{"formula": "HfO2", "sg": "Pca21", "case": "substitutional Ta impurity at the Hf site next to a substitutional C impurity at the O site, charge -3, at a 4-fold site of O, C1 symmetry, local vibrational mode: the only one, mainly a stretch of Ta-C", "xc": "DFT (r2SCAN)", "share of the mode's kinetic energy (on the defect's C)": 0.85}
{"formula": "protonolysis reaction Pt(CH3)Cl(CO)2(g) + HCl(g) → PtCl2(CO)2(g) + CH4(g)", "xc": "ωB97X-D3(BJ)", "activation entropy at 298 K and 1 bar (from separated reactants, singlet path) [J/(mol K)]": -143.5, "zero-point contribution to the activation enthalpy (from separated reactants, singlet path) [kJ/mol]": 0.2}
{"formula": "Mo", "sg": "Im-3m", "case": "randomly placed F atoms on Mo sites, 12.0 per 100 lattice sites", "xc": "LDA on PBEsol geometries", "remark": "the lattice partly rebuilt itself on relaxing", "density of states at the Fermi level [states/(eV atom)]": 0.65}
{"formula": "SrF2 surface with (111) orientation", "case": "top Sr atom (originally bonded to 7 F) carrying 2 OiPr (the surface has 2 F fewer), 1.29 nm² supercell", "xc": "r2SCAN+rVV10", "Bader charge of the Sr atom [e]": 1.70, "total Bader charge of the ligands [e]": -1.64, "outward displacement of the Sr atom [Å]": 0.04, "length of the Sr atom's shortest bond to the surface [Å]": 2.49, "number of the Sr atom's remaining bonds to the surface": 5}
{"formula": "W(110), with half a layer of O in threefold hollows (2×1)", "case": "surface O atom (bonded to 3 W, and to Hf of the adsorbate; 0.1 Å above the adsorbate-free surface's top heavy atom; one of 2 alike) beside the adsorbed product of the step Hf(NMe2)4 → Hf(NMe2)3* + NMe2*, coverage 0.88 per nm²", "xc": "r2SCAN+rVV10", "remark": "the product may have lower forms", "shortest bond length O-W [Å]": 2.05, "longest bond length O-W [Å]": 2.21, "bond length O-Hf (to the adsorbate) [Å]": 2.22}
{"formula": "superlattice of alternating (100) layers of anatase TiO2 and ZrO2", "case": "P21/m phase, 3/1 cation-layer periodicity, no external stress", "xc": "HSE06 on r2SCAN+rVV10 geometries", "remark": "not checked against measurements", "calculated band gap [eV]": 3.8}
{"formula": "crystalline InGaZnO4 (R3m) at a substitutional As doping level of 1.4×10²¹/cm³ (Zn-site fraction 11.1%)", "case": "crystal with Ga layers and Zn layers kept apart, neutral dopants (q = 0) in a periodic array, cell vectors fixed at the undoped r2SCAN lattice, site symmetry 1, no spin-orbit interaction", "xc": "LAK on r2SCAN geometries", "remark": "the same calculation in HSE06 missed its lab check; another form is close in energy, and other methods may prefer it", "calculated change in the band gap on doping (between the host-like band edges) [eV]": 0.245}
{"formula": "GaAs", "case": "Ga vacancy next to a substitutional Sn impurity at the Ga site, charge -1, spin 1/2, about C1 symmetry, nucleus: As with 3 Ga at 2.42 to 2.45 Å, 3.65 Å from the atom with the most spin", "xc": "r2SCAN on HSE06 geometries", "remark": "probably depends on the cell's size; sensitive to the k-mesh", "quadrupole coupling eQVzz/h of ⁷⁵As [MHz]": -47.3, "net spin on the atom (in its Voronoi cell) [electrons]": 0.057}
{"formula": "α-cristobalite SiO2(101) with 4.9 single silanols per nm²", "case": "reaction O-La(iPrCp)2* + O3 → O-La(iPrCp)(iPrCpO3)* (oxidant's insertion; following O-H* + La(iPrCp)3 → O-La(iPrCp)2* + iPrCpH; the grafted La is bonded to two O and two OH of the surface), 1.63 nm² cell", "xc": "r2SCAN+rVV10", "remark": "not checked against measurements; a barrierless path may exist; a higher saddle may lie on the way; an electron probably moves on adsorption; one determinant describes ozone poorly; the reference surface relaxed to a lower form; the surface has already gained unpaired spins", "activation barrier (from the adsorbed state) [eV]": 0.89}
{"formula": "amorphous In-Zn oxide (In:Zn = 5:1)", "case": "O atom (bonded to 3 In; to 4 In without the defect; 2.60 Å from the defect) at an O vacancy (charge +2; the missing O was bonded to 4 In; nearest metals In at 2.4 Å, In at 2.4 Å, In at 2.6 Å, In at 2.7 Å and In at 3.6 Å)", "xc": "LAK on r2SCAN geometries", "remark": "such values missed their lab check; a learned potential made the glass", "quadrupole coupling C_Q of ¹⁷O [MHz]": 4.68}
{"formula": "H_i near the Al2O3/4H-SiC(0001) interface", "case": "0.2 Å deep in amorphous Al2O3, counted from interface 2 (C face (000-1) of 4H-SiC), coordinated by 1 C at charge +1, by 1 C at charge -1", "xc": "hybrid DFT (HSE06)", "remark": "one site in one model; includes a wider rearrangement of the stack; not converged with the cell's size; this method missed its lab check; includes rebonding", "mass-weighted displacement ΔQ between the charge states (+1/-1) [amu^½ Å]": 23.3}
{"formula": "α-Al2O3", "sg": "R-3c", "case": "substitutional Zn impurity at the Al site next to a substitutional N impurity at the O site, ground-state structure at each charge state q", "xc": "DD-r2SCAN", "remark": "the supercell may bias an open shell's anisotropy; not checked against measurements", "slope of the formation energy with tensile biaxial strain in the (001) plane (charge 0) [meV/%]": -209, "slope of the formation energy with tensile strain under uniaxial stress along [100] (charge 0, minimum over orientations) [meV/%]": -98, "slope of the formation energy with tensile strain under uniaxial stress along [100] (charge 0, maximum over orientations) [meV/%]": -58}
{"formula": "dimerized Ge(100)-(2×1) slab with one Ge–OH and one Ge–H bond per dimer (all Ge–OH on the same side of the row)", "case": "band of the symmetric N-C stretch of CH3 bonded to N (3 modes per cell) at the reacting site after the step O-H* + Hf(NMe2)4 → O-Hf(NMe2)3* + HNMe2, 1.3 nm² surface cell", "xc": "rev-vdW-DF2", "remark": "the product may have lower forms", "mean length of the stretching bonds [Å]": 1.457}
{"formula": "LaAlO3 glass", "case": "one H2O molecule, lowest-energy site in one cell, centered 2.41 Å from the nearest atom of the pristine glass, shortest contact H–O 1.53 Å", "xc": "PBE0-D3(BJ) on r2SCAN+rVV10 geometries", "remark": "not checked against measurements; a learned potential made the glass; for the intact gas, which may also react with the glass", "solution energy (from the free gas, negative if bound) [eV]": -1.12}
{"formula": "gaseous Zn(NEt2)", "case": "name: (diethylamido)zinc", "xc": "binary-encounter-Bethe (BEB) theory on Hartree-Fock orbitals with an ωB97M-V threshold", "remark": "this method missed its lab check", "peak total electron-impact ionization cross section [Å²]": 16.4}
{"formula": "rocksalt-structured ZnO with 25% of its cation sites taken by Na and 25% by Al", "case": "fully relaxed, single Zn24Na12Al12O48 SQS", "xc": "r2SCAN+rVV10", "effective coordination number of Zn": 5.4, "mean bond length of Zn [Å]": 2.104, "effective coordination number of Al": 5.4, "mean bond length of Al [Å]": 1.926, "effective coordination number of Na": 5.8, "mean bond length of Na [Å]": 2.263}
{"formula": "gaseous La(NMe2)2(OH)⁻", "case": "doublet, anion of: bis(dimethylamido)(hydroxo)lanthanum", "xc": "ωB97X-D3(BJ)", "zero-point energy [eV]": 4.671}
{"formula": "solid C8H24B2N2 (SMILES CC(C)(C)[NH+]1[BH2-][NH+](C(C)(C)C)[BH2-]1)", "case": "molecular solid, Pbca (No. 61), 4 formula units per unit cell", "xc": "r2SCAN+rVV10//rev-vdW-DF2", "remark": "the same calculation in rev-vdW-DF2 missed its lab check on differences between like compounds", "static sublimation energy (no vibrations) [kJ/mol]": 97.3, "sublimation enthalpy at 298 K [kJ/mol]": 93.2}
{"formula": "ordered Hf0.5Zr0.5O2", "sg": "Pc", "case": "substitutional Sr impurity at the Hf site next to a substitutional Si impurity at the Hf site, polar orthorhombic phase, Hf and Zr in alternate (001) planes, charge -1, spin 1/2, about C1 symmetry, nucleus: Zr with 7 O at 2.05 to 2.27 Å, 2.27 Å from the atom with the most spin", "xc": "DD-PBE0 on HSE06 geometries", "remark": "this charge is never the stable one", "quadrupole coupling eQVzz/h of ⁹¹Zr [MHz]": -44.4, "net spin on the atom (in its Voronoi cell) [electrons]": -0.011}
{"formula": "intermediate of the gas-phase ligand exchange NbCp(CO)4 + AlH3 → NbH(CO)4 + AlH2Cp", "case": "singlet state, old and new bonds both present", "xc": "ωB97M-V//ωB97X-D3(BJ)", "remark": "not checked against measurements", "enthalpy at 298 K relative to the separated reactants [kJ/mol]": 37.0}
{"formula": "freestanding (110)-oriented tetragonal ZrO2 (P42/nmc) thin film with a thickness of 2 cation layers", "case": "bare slab, lateral cell dimensions optimized, areas based on the original cut, indices in the 3.6 × 3.6 × 5.2 Å basis", "xc": "r2SCAN+rVV10", "remark": "not checked against measurements; the film left that phase as it relaxed, and what it became depends on the search", "effective coordination number in cation layer 1 (counted from the surface, mean of both faces)": 4.9}
{"formula": "bare (10-10) facet of hexagonal wurtzite ZnO", "case": "surface O atom (bonded to 3 Zn, and to Ti of the adsorbate; level with the adsorbate-free surface's top heavy atom; one of 2 alike) beside the adsorbed product of the step Ti(OiPr)4 → Ti(OiPr)3* + OiPr*, surface coverage 0.75 nm⁻²", "xc": "r2SCAN+rVV10", "remark": "the product may have lower forms", "shortest bond length O-Zn [Å]": 2.01, "longest bond length O-Zn [Å]": 2.09, "bond length O-Ti (to the adsorbate) [Å]": 1.96}
{"formula": "gaseous Pt(CO)2(NCMe)", "case": "name: (acetonitrile)dicarbonylplatinum", "xc": "PBE0-D3(BJ)//ωB97X-D3(BJ)", "remark": "not checked against measurements", "vertical ionization energy [eV]": 8.92, "adiabatic ionization energy (the cation is rearranged) [eV]": 7.32, "vertical electron affinity [eV]": 0.31}
{"formula": "clean Ge(001) 2×1", "case": "reaction AsH2C(CH3)3(g) → AsHC(CH3)3* + H* (dissociative adsorption; AsHC(CH3)3 goes to the Ge atom and H to the Sn atom) at neighbouring atoms of two dimers in one row (bare Ge and bare Sn), 2.56 nm² supercell", "xc": "transition-state theory on rev-vdW-DF2//r2SCAN+rVV10", "remark": "r2SCAN+rVV10 missed its lab check on barriers", "log10 of the rate constant of crossing the barrier in s⁻¹ (from the adsorbed state, 300 °C)": 7.0, "log10 of the rate constant of crossing the barrier in s⁻¹ (from the adsorbed state, 400 °C)": 7.8, "log10 of the rate constant of crossing the barrier in s⁻¹ (from the adsorbed state, 500 °C)": 8.4}